formula	case	functional	remark	Ev of the slab's upper half relative to E_vac [eV]	lowest unoccupied eigenvalue of the upper half of the slab, aligned to the vacuum level [eV]
originally pristine β-phase Si3N4(10-10) surface that has adsorbed 4.5 HF per square nanometer	surface area of 1.32 nm² per cell	r2SCAN+rVV10	a rebuilt layer, which a real surface needn't reach	-6.34	-1.63
silicon (110) surface, fully hydrogen-terminated with one H per top Si atom, after adsorbing 1.6 HF per nm²	surface area of 1.25 nm² per cell	HSE06//r2SCAN+rVV10	a rebuilt layer, which a real surface needn't reach; r2SCAN+rVV10 missed its lab check on level shifts	-5.47	-3.78